Compound & Theory & Remark & Result \\
\hline
single Ru atom on freestanding monolayer h-BN with a divacancy & r2SCAN+rVV10 & not checked against measurements; the saddle is unconfirmed; assumes that the spin changes freely; leaving the opening costs more & through-sheet diffusion barrier from where the atom lands 0.98 eV \\
one Co atom on free-standing pristine monolayer 1H-MoTe2 & RPBE on r2SCAN+rVV10 geometries & not checked against measurements; a trap on the path costs more to leave & through-sheet diffusion barrier from where the atom lands 0.79 eV \\
one K atom on a free-standing graphene monolayer with a divacancy and 4 substitutional N at its rim & HSE06+rVV10 on r2SCAN+rVV10 geometries & not checked against measurements & through-sheet diffusion barrier from where the atom lands 4.38 eV \\
one Mn atom on suspended single-layer 1T-ZrS2 with a closest-spaced pair of V_S, one per face & r2SCAN+rVV10 & not checked against measurements; the empty opening is metastable & through-sheet diffusion barrier from where the atom lands 1.65 eV \\
one Na atom on suspended single-layer 1H-MoTe2 with one O substituting for Te on the upper side & r2SCAN+rVV10 & not checked against measurements; a lower path may be missing & permeation barrier through the sheet from the upper side, relative to the adsorption site where the atom lands 4.22 eV; permeation barrier through the sheet from the lower side, relative to the adsorption site where the atom lands 3.63 eV \\
isolated Mn atom on a suspended pristine 1H-TaS2 monolayer & r2SCAN+rVV10 on rev-vdW-DF2 geometries & not checked against measurements; assumes that the spin changes freely; noisy, as this method makes the sheet falsely magnetic & through-sheet diffusion barrier from where the atom lands 3.90 eV \\
isolated Pt atom on a suspended pristine 1H-MoTe2 monolayer & r2SCAN+rVV10 & not checked against measurements; a trap on the path costs more to leave & through-sheet diffusion barrier from where the atom lands 0.93 eV \\
one Sb atom on suspended single-layer 1T-HfS2 with a closest-spaced pair of V_S, one per face & r2SCAN+rVV10 & not checked against measurements; may not be converged; leaving the opening costs more & through-sheet diffusion barrier from where the atom lands 2.47 eV \\
one V atom on free-standing monolayer 1H-MoS2 with O in place of both S atoms of one column & r2SCAN+rVV10 & not checked against measurements; a trap on the path costs more to leave; assumes that the spin changes freely & through-sheet diffusion barrier from where the atom lands 2.83 eV \\
one Rh atom on free-standing nanoporous graphene with a H-terminated one-ring pore (6 C atoms removed, 6 rim atoms each bonded to one H) & rev-vdW-DF2 on r2SCAN+rVV10 geometries & not checked against measurements & through-sheet diffusion barrier from where the atom lands 0.84 eV \\
single Li atom on freestanding 1H-NbS2 monolayer with one S vacancy in the top S layer & RPBE on rev-vdW-DF2 geometries & not checked against measurements; from below, a trap on the path costs more to leave & permeation barrier through the sheet from the upper side, relative to the adsorption site where the atom lands 3.06 eV; permeation barrier through the sheet from the lower side, relative to the adsorption site where the atom lands 2.85 eV \\
one Pt atom on suspended single-layer 1H-MoS2 with two adjacent S2 double vacancies, each an empty column & HSE06+rVV10 on r2SCAN+rVV10 geometries & not checked against measurements; leaving the opening costs more & through-sheet diffusion barrier from where the atom lands 1.41 eV \\